Q: What does r2SCAN give for Ni3Ti on amorphous ZrO2 (remark: a learned potential made the glass; this method failed a lab check: effective work function on HfO₂)?
A: The effective work function is 4.134 eV.